We ran PET-OMat-S+D3(BJ) (machine-learned potential) on willemite-II Si3N4 and found that its energy relative to the P63/m phase is 70.60 meV atom⁻¹.